DFT results

Within hybrid DFT (HSE06), the W interstitial in rutile MgF2 (remark: a lower state may be missing; a further charge may be stable; the carriers may be the host's own; a charge may not be stable; this method missed its lab check) is found to have a most positive stable charge state of 5 e. Within ωB97X-D3(BJ), the encounter complex for gas-phase conversion of RuF5 and SiH(CH3)3 into RuHF4 and SiF(CH3)3 by ligand exchange (spin multiplicity 4) is found to have a distance between the Si and F atoms that become bonded in the reaction of 3.01 Å and a Si-F MBO (bond formed on reaction) of 0.00. A Te substitutional paired with the F interstitial in Si (charge 0, spin 1/2, about C3v symmetry, nucleus: F with 1 Si at 1.72 Å, part of the defect, 6.02 Å from the atom with the most spin) was studied in DD-PBE0 on HSE06 geometries (remark: the cell is far too small for this state; sensitive to the k-mesh), where its ¹⁹F isotropic hfc constant equals 27.5 MHz, its ¹⁹F axial hyperfine parameter (A∥ − a_iso)/2 equals 1.76 MHz and its local spin population from Voronoi analysis equals 0.002 electrons. The band of the O-H stretch of weakly hydrogen-bonded OH bonded to Si (one mode per cell) at the reacting site before the step Ge-O-H* + Hf(NMe2)4 → Ge-O-Hf(NMe2)3* + HNMe2 (earlier: GeCl4 binds at O-H and loses Cl as HCl, then H2O replaces the grafted group's Cl with OH, releasing HCl (three times)) on Q³ α-cristobalite SiO2(101) surface (4.9 SiOH nm⁻²) (simulation cell of 1.6 nm²) was studied in rev-vdW-DF2 (remark: not checked against measurements), where its absolute IR intensity A per cell (E-field perpendicular to the surface) equals 2.1 km/mol.